First-principles data

At the r²SCAN level, Pb3IrO7 in Cmcm, #63 shows an electrons per atom (filled shells, Pb 6s) of 1.4, a band centre from the valence band top (filled shells, Pb 6s) of -6.87 eV, an electrons per atom (filled shells, Pb 6p) of 0.9, a band centre from the valence band top (filled shells, Pb 6p) of -4.32 eV, an electrons per atom (filled shells, Ir 5d) of 6.5 and a band centre from the valence band top (filled shells, Ir 5d) of -3.70 eV. At the r²SCAN+U level, TaMo2O6 in P4_2nm, #102 shows a magnetic moment of 0.00 μB per atom. According to r²SCAN+rVV10, tetragonal cobalt(II) selenide has an interband ε2 (3 eV) of 9.1 and an interband ε2 (5 eV) of 5.3. According to r²SCAN, Np2O5 (neptunium(V) oxide) in C2/c, #15 has a theoretical least direct gap of 1.26 eV and a theoretical band gap with spin-orbit coupling of 1.07 eV. At the r²SCAN level, Sc2Au6In in C2/m, #12 shows a nearest neighbours (Au–Au) of 2.85 Å, a nearest neighbours (Au–In) of 2.86 Å and a nearest neighbours (Sc–Au) of 2.87 Å. At the r²SCAN level, Ag2OF in Imma, #74 shows an electrons per atom (filled shells, Ag 4d) of 9.6, a band centre from the Fermi level (filled shells, Ag 4d) of -3.08 eV, an electrons per atom (filled shells, O 2p) of 5.0, a band centre from the Fermi level (filled shells, O 2p) of -3.68 eV, an electrons per atom (filled shells, F 2p) of 5.7 and a band centre from the Fermi level (filled shells, F 2p) of -4.49 eV. At the r²SCAN level, Ba2DyNpO6 in C2/m, #12 shows an electron mass (at 15° from [10−1]) of 12 m_e, an electron mass (at 20° from [101]) of 14 m_e and an electron mass (along b) of 25 m_e. According to r²SCAN, CrFe14Si in Cmmm has a plasma frequency of 3.63 eV, a rms Fermi velocity of 3.23 ×10⁵ m/s, a resistivity times mean free path of 14.9 ×10⁻¹⁶ Ω m², a lowest plasma frequency of 3.51 eV, a highest plasma frequency of 3.77 eV and a resistivity times mean free path along best axis of 14.0 ×10⁻¹⁶ Ω m². At the r²SCAN level, NbAuBi in I4/mmm, #139 shows an absorption of a small sphere in water (400 to 700 nm) of 10 μm²/μm³ and an absorption of a small sphere in water (700 to 1350 nm) of 5.6 μm²/μm³. At the HSE level, Gd3Au3Bi4 in I-43d, #220 shows a theoretical least direct gap of 0.74 eV. According to r²SCAN, Mn2NiCuN in P4/mmm, #123 has a theoretical band gap of 0.00 eV. At the r²SCAN level, ZrPtIn2 in Cmcm, #63 shows a plasma frequency of 3.12 eV, a rms Fermi velocity of 4.96 ×10⁵ m/s, a resistivity times mean free path of 27.7 ×10⁻¹⁶ Ω m², a lowest plasma frequency of 2.98 eV, a highest plasma frequency of 3.23 eV and a resistivity times mean free path along best axis of 24.8 ×10⁻¹⁶ Ω m². At the r²SCAN+rVV10 level, NaPb2GaBr6 in R3, #146 shows a quadrupole coupling size (Ga) of 2.35 MHz and a highest NQR line (Ga) of 1.18 MHz. At the r²SCAN level, Mn2Ni9Ga in P4/mmm, #123 shows a states at the Fermi level of 0.52 per eV per atom. At the r²SCAN+U level, TlFeP3O9 in P1, #1 shows a sizes of spin moments (with spin-orbit coupling, Fe) of 3.51 μB. At the r²SCAN+rVV10 level, C18H12Fe2O7S in P-1, #2 shows a field gradient Vzz (S) of 13.4 ×10²¹ V/m², a field gradient's asymmetry (S) of 0.97, a quadrupole coupling size (S) of 22.5 MHz and a highest NQR line (S) of 12.9 MHz. According to r²SCAN, CaAg2GaF8 in P2/m, #10 has an electrons per atom (filled shells, Ag 4d) of 9.6, a band centre from the valence band top (filled shells, Ag 4d) of -1.65 eV, an electrons per atom (filled shells, Ga 4s) of 0.4, a band centre from the valence band top (filled shells, Ga 4s) of -7.01 eV, an electrons per atom (filled shells, Ga 4p) of 0.5 and a band centre from the valence band top (filled shells, Ga 4p) of -5.01 eV. At the r²SCAN level, KBe2AsH2 in Cmcm, #63 shows a mean Bader basin volume (K) of 22.2 Å³, a mean Bader basin volume (Be) of 2.2 Å³, a mean Bader basin volume (As) of 42.2 Å³ and a mean Bader basin volume (H) of 13.0 Å³. At the r²SCAN level, Ca2Mg3Au2Al in Cm, #8 shows a bulk modulus of 51 GPa. At the r²SCAN shifted to the HSE06 gap level, SnNb2O6 in C2/c shows a theoretical onset above band gap of 0.13 eV, an onset of direct absorption at 10 per μm of 2.86 eV, a direct absorption at 589 nm of 0.00 per μm and an efficiency of an ideal solar cell 0.5 μm thick by direct absorption of 9.3 %. According to HSE, CuAuBr4 in C2/c, #15 has a theoretical least direct gap of 0.90 eV, a theoretical band gap with spin-orbit coupling of 0.82 eV and a theoretical least direct gap with spin-orbit coupling of 0.91 eV. According to r²SCAN, ScNi6Sn6 in P6/mmm, #191 has a wavelength (dip in reflectance) of 390 nm and a reflectance (dip in reflectance) of 45 %. According to r²SCAN, RuRh4Al5 in P4/mmm, #123 has an elastic constant (C11) of 375 GPa, an elastic constant (C12) of 140 GPa, an elastic constant (C13) of 132 GPa, an elastic constant (C33) of 389 GPa, an elastic constant (C44) of 122 GPa and an elastic constant (C66) of 128 GPa. At the r²SCAN level, CaMgPd2 in P4/mmm, #123 shows a states at the Fermi level of 0.39 per eV per atom.